Simulation summary

Calculations on substitutional Cl in Si (charge +2, spin 1/2, about C2v symmetry, nucleus: Si with 4 Si at 2.35 to 2.36 Å, 5.68 Å from the atom with the most spin, mean of 4 alike) with PBEsol on HSE06 geometries (remark: another electronic state than HSE06's) yield a local spin population from Voronoi analysis of 0.006 electrons.
With HSE06, we obtain for the complex formed by interstitial N and C-site N in 4H-SiC (4H polytype, charge +1, spin 1/2, on the quasi-cubic site of C, about Cs symmetry, nucleus: Si with 2 N at 1.67 to 1.85 Å and 2 C at 1.86 Å, 2.45 Å from the atom with the most spin) a local spin population from Voronoi analysis of 0.030 electrons, a s-projected spin magnetization within the atom's PAW sphere of 0.011 electrons, a PAW-sphere p spin population of the atom of 0.007 electrons and a d-orbital spin population in the atom's PAW sphere of 0.008 electrons.
Calculations on a Ga-site vacancy in GaP (charge -1, spin 1, about C3v symmetry, nucleus: Ga with 4 P at 2.36 to 2.37 Å, 4.58 Å from the atom with the most spin, mean of 6 alike) with r2SCAN on HSE06 geometries yield a local spin population from Voronoi analysis of -0.001 electrons.
With r2SCAN on HSE06 geometries, we obtain for the complex formed by an O-site vacancy and O-site C in m-HfO2 (charge +1, spin 1/2, on the O site with 4 Hf at a mean 2.20 Å and the O site with 3 Hf at a mean 2.08 Å, about C1 symmetry, nucleus: Hf with 6 O at 2.05 to 2.28 Å and 1 C at 2.37 Å, 2.37 Å from the atom with the most spin) (remark: this charge is never the stable one) a local spin population from Voronoi analysis of 0.026 electrons.
With r2SCAN on HSE06 geometries, we obtain for Sn-site Fe in cassiterite (SnO2) (charge -1, spin 5/2, about D2h symmetry, nucleus: Fe with 6 O at 2.04 to 2.05 Å, part of the defect and with the most spin) a local spin population from Voronoi analysis of 4.230 electrons.
With PBEsol on HSE06 geometries, we obtain for the complex formed by an O-site vacancy and an O-site vacancy in cubic Y2O3 (charge +1, spin 1/2, about C2 symmetry, nucleus: Y with 5 O at 2.21 to 2.29 Å, 4.15 Å from the atom with the most spin, mean of 2 alike) a local spin population from Voronoi analysis of 0.076 electrons.
Calculations on Al-site Sn in alpha-Al2O3 (charge 0, spin 1/2, about C3 symmetry, nucleus: Sn with 6 O at 2.07 to 2.21 Å, part of the defect and with the most spin) with r2SCAN on HSE06 geometries (remark: this charge is never the stable one) yield a local spin population from Voronoi analysis of 0.399 electrons.
Calculations on Si-site Ti in sinoite (Si2N2O) (charge -1, spin 1/2, about C1 symmetry, nucleus: Si with 1 O at 1.63 Å and 3 N at 1.67 to 1.74 Å, 3.01 Å from the atom with the most spin) with r2SCAN on HSE06 geometries yield a local spin population from Voronoi analysis of 0.011 electrons.
Calculations on the complex formed by interstitial F and Si-site Mg in quartz (SiO2) in P3_221, no. 154 (charge -2, spin 1/2, about C1 symmetry, nucleus: F with 1 Si at 1.77 Å and 1 Mg at 2.09 Å, part of the defect, 2.09 Å from the atom with the most spin) with r2SCAN on HSE06 geometries yield a local spin population from Voronoi analysis of 0.117 electrons.
Calculations on Si-site Au in β-Si3N4 (charge +1, spin 1, about C1 symmetry, nucleus: Si with 4 N at 1.69 to 1.77 Å, 3.3 Å from the atom with the most spin) with r2SCAN on HSE06 geometries yield a local spin population from Voronoi analysis of 0.008 electrons.
Calculations on the complex formed by O-site F and Zn-site Cu in ZnO (charge +1, spin 1/2, about Cs symmetry, nucleus: Cu with 3 O at 1.87 to 1.90 Å, part of the defect and with the most spin) with r2SCAN on HSE06 geometries yield a local spin population from Voronoi analysis of 0.646 electrons.
With r2SCAN on HSE06 geometries, we obtain for the complex formed by the vacancy and the vacancy in Ge (at the measured lattice, charge -1, spin 1/2, about Cs symmetry, nucleus: Ge with 3 Ge at 2.47 to 2.49 Å, 4.39 Å from the atom with the most spin) (remark: this charge is never the stable one; may be spin-contaminated) a local spin population from Voronoi analysis of -0.047 electrons.